{"formula": "Ba2ZrCrO6", "sg": "Fm-3m", "case": "indium-for-chromium substitution, site fraction 1/4", "xc": "r2SCAN meta-GGA", "substitution energy E_sub [eV]": 2.37}
{"formula": "rock-salt NbC", "sg": "Fm-3m", "case": "N substituting for C, 1 in 27", "xc": "DFT (PBEsol)", "remark": "doubtful", "substitution energy E_sub [eV]": -1.28}